Computed values

Compound & Space group & Case & Theory & Remark & Isotropic hyperfine constant a(²⁹Si) [MHz] & ²⁹Si dipolar hyperfine coupling T (A∥ = a$_{iso}$ + 2T) [MHz] \\
\hline
4H-SiC & - & silicon vacancy defect neighboring a vanadium substitutional on silicon, 4H polytype, charge -1, spin 1, on the hexagonal site of Si and the quasi-cubic site of Si, about Cs symmetry, nucleus: Si with 4 C at 1.84 to 1.90 Å, 1.84 Å from the atom with the most spin, mean of 2 alike & PBEsol on HSE06 geometries & the isotropic part lacks core polarization & 9.02 & -0.39 \\
diamond cubic Si & Fd-3m & Bi on Si's site, charge 0, spin 1/2, about Td symmetry, nucleus: Si with 4 Si at 2.36 Å, 6.8 Å from the atom with the most spin, mean of 4 alike & DD-PBE0 on HSE06 geometries & the cell is far too small for this state; the isotropic part lacks core polarization & -6.53 & -0.12 \\